{"formula": "Au2Al5", "sg": "I4/mmm, no. 139", "case": "at 8 GPa", "xc": "TPSS", "calculated band gap [eV]": 0.00}
{"formula": "PbO", "case": "nanosheet", "xc": "HSE03", "calculated band gap [eV]": 3.16}
{"formula": "SnC7", "sg": "P-43m, no. 215", "xc": "DFT-PBE", "lowest optical phonon at the zone centre (negative if imaginary) [cm⁻¹]": 303.2}
{"formula": "SrGa2", "sg": "P6/mmm, no. 191", "xc": "PBEsol+D3(BJ)", "energy of formation [eV per atom]": -0.53}
{"formula": "Zr5SiN8", "sg": "R-3m, no. 166", "xc": "PET-OMAD-S (machine-learned potential)", "volume [Å³ per atom]": 12.5}
{"formula": "SbFeSe3", "sg": "R3, no. 146", "xc": "DFT-PBEsol", "volume [Å³ per atom]": 22.1}
{"formula": "ordered Sc0.125Al0.875N", "sg": "P3m1, no. 156", "xc": "DFT-PBEsol", "volume [Å³ per atom]": 10.9}
{"formula": "BiSb3SeTe5", "sg": "Cm, no. 8", "xc": "DFT (LDA)", "volume [Å³ per atom]": 30.4}
{"formula": "Si5C4Ge", "sg": "Cm", "xc": "PET-OMAD-S (machine-learned potential)", "lowest optical phonon at the zone centre (negative if imaginary) [cm⁻¹]": 133.8}
{"formula": "Co2Ni2CuPd", "sg": "P3m1, no. 156", "case": "-2% uniaxial strain along [0001]", "xc": "EAM (force field)", "volume [Å³ per atom]": 11.9}
{"formula": "ordered Ta0.5Nb0.5Co3", "sg": "P-6m2, no. 187", "xc": "PW91", "density of states within about 0.2 eV of the Fermi level [states/eV per atom]": 0.912}
{"formula": "LiPrTl2", "sg": "R-3m, no. 166", "case": "-3.6% biaxial strain in the (10-10) plane", "xc": "DFT-PBE", "lattice constant c [Å]": 12.51, "density [g/cm³]": 9.014, "mean distance to the nearest neighbour [Å]": 3.098, "shortest distance from Li to its first shell of neighbours [Å]": 3.067, "longest distance from Li to its first shell of neighbours [Å]": 3.515, "strain normal to the (10-10) plane [%]": 4.145}
{"formula": "IrPtAl2", "sg": "P4/mmm, no. 123", "case": "+3% biaxial strain in the (001) plane, other dimensions held", "xc": "DFT-PBE", "lowest optical phonon at the zone centre (negative if imaginary) [cm⁻¹]": 35.76}
{"formula": "Ti5CN4", "sg": "R-3m, no. 166", "case": "-2% biaxial strain in the (0001) plane", "xc": "DFT-PBEsol", "lattice constant a [Å]": 2.927, "lattice constant c [Å]": 37.04, "density [g/cm³]": 5.572, "mean distance to the nearest neighbour [Å]": 2.088, "shortest distance from N to its first shell of neighbours [Å]": 2.084, "longest distance from N to its first shell of neighbours [Å]": 2.112}
{"formula": "Co2Ni3Si10", "sg": "I4/mmm", "case": "-4.5% biaxial strain in the (001) plane, other dimensions held", "xc": "PET-OMat-S (machine-learned potential)", "energy relative to the unstrained cell [meV/atom]": 64.36, "mean in-plane stress, positive in tension [GPa]": -19.60}
{"formula": "ScGa3Al2N6", "sg": "Cm, no. 8", "case": "+0.75% uniaxial strain along [100]", "xc": "DFT-PBE", "volume [Å³ per atom]": 11.9}
{"formula": "Sb2SSeI2", "case": "nanosheet, +3% biaxial strain in its plane", "xc": "r²SCAN+D3(BJ)", "ionization potential [eV]": 6.34}
{"formula": "Sn4SiC3", "sg": "Pmm2, no. 25", "case": "at 0.5 GPa", "xc": "rVV10", "density of states within about 0.2 eV of the Fermi level [states/eV per atom]": 0.368}
{"formula": "CoRh2O4", "sg": "Fd-3m", "case": "-2.25% biaxial strain in the (001) plane", "xc": "PET-OMat-S (machine-learned potential)", "volume [Å³ per atom]": 11.1}
{"formula": "ZrN", "sg": "P6_3/mmc, no. 194", "case": "-1.5% biaxial strain in the (11-20) plane", "xc": "DFT (LDA)", "calculated band gap [eV]": 0.00, "measured": "unstrained ZrN (NaCl type, Fm-3m): band gap = 0 eV (a metal, no gap)"}
{"formula": "Cu3Sb2", "sg": "Pn-3m", "xc": "DFT-PBEsol", "bulk modulus [GPa]": 80}
{"formula": "Cu4In3GaO8", "sg": "P-3m1, no. 164", "case": "+1.5% biaxial strain in the (0001) plane", "xc": "DFT-PBEsol", "lattice constant a [Å]": 3.273, "lattice constant c [Å]": 22.89, "density [g/cm³]": 6.225, "mean distance to the nearest neighbour [Å]": 1.909, "shortest distance from Cu to its first shell of neighbours [Å]": 1.825, "longest distance from Cu to its first shell of neighbours [Å]": 1.827}
{"formula": "Pb4SSeTe2", "sg": "C2/m", "xc": "PET-OMat-S (machine-learned potential)", "shear modulus (Hill average) [GPa]": 22.36, "Young's modulus (Hill average) [GPa]": 57.09, "Poisson's ratio (Hill average)": 0.276, "longitudinal speed of sound in a polycrystal [km/s]": 3.049, "transverse speed of sound in a polycrystal [km/s]": 1.695, "elastic Debye temperature [K]": 177.3}
{"formula": "Sn3SSeTe", "sg": "I4mm, no. 107", "case": "+2% biaxial strain in the (100) plane", "xc": "mBJ", "remark": "doubtful: the gap is so narrow that the bands may be crossed or inverted", "calculated smallest direct gap [eV]": 0.391}